Simulation summary

ordered Co₂Hf₀.₅Zr₀.₅Si₂ (C2/m, no. 12) ((001) plane strained biaxially by -2.4%, remaining dimensions unchanged) was studied in DFT (PBEsol), where its ⟨dNN⟩ equals 2.309 Å, its minimum distance from Hf to its nearest neighbors equals 2.807 Å and its maximum distance from Hf to its first-shell neighbors equals 3.018 Å.
MnPS₃ (C2/m, no. 12) ((001) plane strained biaxially by +2.4%, remaining dimensions unchanged) was studied in rev-vdW-DF2, where its ⟨dNN⟩ equals 2.166 Å, its minimum distance from P to its nearest neighbors equals 2.055 Å and its maximum distance from P to its first-shell neighbors equals 2.202 Å.
Nb₂CN (P3m1, no. 156) ((0001) plane strained biaxially by +3%, remaining dimensions unchanged) was studied in DFT (PBEsol), where its ⟨dNN⟩ equals 2.056 Å, its minimum distance from Nb to its nearest neighbors equals 2.054 Å and its maximum distance from Nb to its first-shell neighbors equals 2.115 Å.
Within DFT-LDA, Mn₃CoNi₈ (P4/mmm, no. 123) (shear strain of +1.12% between the [001] and [100] directions) is found to have a ⟨dNN⟩ of 2.425 Å, a minimum distance from Mn to its nearest neighbors of 2.421 Å and a maximum distance from Mn to its first-shell neighbors of 2.464 Å.
Within DFT (PBEsol), Ta₂W₃CN₄ (Amm2, no. 38) (+1% axial strain along [001] at fixed cross-section) is found to have a ⟨dNN⟩ of 2.198 Å, a minimum distance from C to its nearest neighbors of 2.198 Å and a maximum distance from C to its first-shell neighbors of 2.235 Å.
Within DFT (PBE), LaH3 (Fm-3m) (+1% uniaxial strain along [110], other dimensions held) is found to have a ⟨dNN⟩ of 2.411 Å, a minimum distance from La to its nearest neighbors of 2.414 Å and a maximum distance from La to its first-shell neighbors of 2.426 Å.
PbSi₂Ge₃ (I-4m2, no. 119) (same cell size and shape as SnSi₂Ge₃) was studied in DFT (PBEsol), where its ⟨dNN⟩ equals 2.442 Å and its average Pb-site bond length (4 nearest neighbors) equals 2.633 Å.
Ni₃PdSi₄ (Pm, no. 6) (+2.4% axial strain along [010] at fixed cross-section) was studied in DFT (PBEsol), where its ⟨dNN⟩ equals 2.311 Å, its minimum distance from Si to its nearest neighbors equals 2.248 Å and its maximum distance from Si to its first-shell neighbors equals 2.799 Å.
SnCaHf2O6 (Amm2) (on the lattice of SnSrHf2O6) was studied in DFT (PBE), where its ⟨dNN⟩ equals 2.078 Å and its average Ca-site bond length (5 nearest neighbors) equals 2.501 Å.
Within DFT (PBEsol), ScNbO₄ (P-4m2, no. 115) (same cell size and shape as YNbO₄) is found to have a ⟨dNN⟩ of 2.018 Å and an average Sc-site bond length (4 nearest neighbors) of 2.064 Å.
Within DFT (PBEsol), LuDyFe4 (F-43m) (+2.4% biaxial strain in the (001) plane, other dimensions held) is found to have a ⟨dNN⟩ of 2.653 Å, a minimum distance from Dy to its nearest neighbors of 2.927 Å and a maximum distance from Dy to its first-shell neighbors of 3.093 Å.
Within DFT (PBEsol), a freestanding sheet of SrZrTe₆ (biaxially strained in plane by +3.6%) is found to have a ⟨dNN⟩ of 3.104 Å, a thickness d from the bottommost to the topmost atom of 8.944 Å, a minimum distance from Zr to its nearest neighbors of 2.927 Å and a maximum distance from Zr to its first-shell neighbors of 3.270 Å.
ordered NbAs₀.₂₅P₀.₇₅ (C2, no. 5) (shear strain of +3% between the [001] and [010] directions) was studied in DFT (r2SCAN), where its ⟨dNN⟩ equals 2.534 Å, its minimum distance from Nb to its nearest neighbors equals 2.514 Å and its maximum distance from Nb to its first-shell neighbors equals 2.610 Å.
Within DFT (PBE), W2As3 (C2/m) (+1.6% uniaxial strain along [100], other dimensions held) is found to have a ⟨dNN⟩ of 2.550 Å, a minimum distance from W to its nearest neighbors of 2.550 Å and a maximum distance from W to its first-shell neighbors of 2.908 Å.
Within DFT (PBE), a freestanding sheet of Mo₃S₅Te (same cell size and shape as Hf₃S₅Te) is found to have a ⟨dNN⟩ of 2.401 Å, a thickness d from the bottommost to the topmost atom of 2.831 Å and an average Mo-site bond length (5 nearest neighbors) of 2.517 Å.
Within DFT (r2SCAN), BaSiF₆ (P2/m, no. 10) (same cell size and shape as BaTiF₆) is found to have a ⟨dNN⟩ of 1.998 Å and an average Si-site bond length (8 nearest neighbors) of 2.029 Å.
Within DFT (PBEsol), a freestanding sheet of BiBr₃ is found to have a ⟨dNN⟩ of 2.867 Å, a thickness d from the bottommost to the topmost atom of 3.332 Å, a cell length a of 7.209 Å and an average Br-site bond length (2 nearest neighbors) of 2.867 Å.
Within DFT (PBEsol), WO₃ (P4/nmm, no. 129) ((001) plane strained biaxially by -3%, remaining dimensions unchanged) is found to have a ⟨dNN⟩ of 1.806 Å, a minimum distance from O to its nearest neighbors of 1.754 Å and a maximum distance from O to its first-shell neighbors of 1.858 Å.
Within PBE+D3(BJ), WMo₂ReS₈ (P3m1, no. 156) ((0001) plane strained biaxially by +3.6%, remaining dimensions unchanged) is found to have a ⟨dNN⟩ of 2.419 Å, a minimum distance from Mo to its nearest neighbors of 2.426 Å and a maximum distance from Mo to its first-shell neighbors of 2.427 Å.
SrHfO₃ (Cmcm, no. 63) (+1% axial strain along [100] at fixed cross-section) was studied in DFT (PBE), where its ⟨dNN⟩ equals 2.201 Å, its minimum distance from O to its nearest neighbors equals 2.085 Å and its maximum distance from O to its first-shell neighbors equals 2.108 Å.
Within DFT (PBEsol), YAlN₂ (P4/mmm, no. 123) (same cell size and shape as YScN₂) is found to have a ⟨dNN⟩ of 2.337 Å and an average Al-site bond length (6 nearest neighbors) of 2.341 Å.
stannite-type Cu₂FeSnSe₄ (-1.5% axial strain along [110] at fixed cross-section) was studied in DFT (PBEsol), where its ⟨dNN⟩ equals 2.391 Å, its minimum distance from Sn to its nearest neighbors equals 2.622 Å and its maximum distance from Sn to its first-shell neighbors equals 2.631 Å.
CaLa₂HfO₆ (P2₁/c, no. 14) (same cell size and shape as SrLa₂HfO₆) was studied in DFT-LDA, where its ⟨dNN⟩ equals 2.169 Å and its average Ca-site bond length (6 nearest neighbors) equals 2.352 Å.
Within DFT (PBEsol), a freestanding sheet of InSe (biaxially strained in plane by -0.75%) is found to have a ⟨dNN⟩ of 2.634 Å, a thickness d from the bottommost to the topmost atom of 5.378 Å, a minimum distance from In to its nearest neighbors of 2.634 Å and a maximum distance from In to its first-shell neighbors of 2.775 Å.